| compound | space group | method | min. optical phonon freq. at Γ (imag. as negative) [cm⁻¹] |
|---|---|---|---|
| Al$_2$GeS | I$\bar{4}$2d | r²SCAN | 104.3 |